Computed values

- Rh5Te8 [P-3m1], Cl substituting for Te (3-fold site), 1 in 16: PBEsol density of electronic states g(E) within roughly 0.4 eV on either side of the Fermi level 0.513 states/eV per atom
- PdZrF6 [R-3]: vdW-DF3-opt1 density of electronic states g(E) within roughly 0.4 eV on either side of the Fermi level 0.612 states/eV per atom